orthorhombic ordered Ba0.125Sr0.125Ca0.75Se [Imm2] / DFT (LDA) (remark: doubtful: it includes the strain energy of another functional's geometry) / enthalpy of mixing ΔH_mix from the Imma end members BaCa3Se4 and SrCa3Se4 4.798 meV atom⁻¹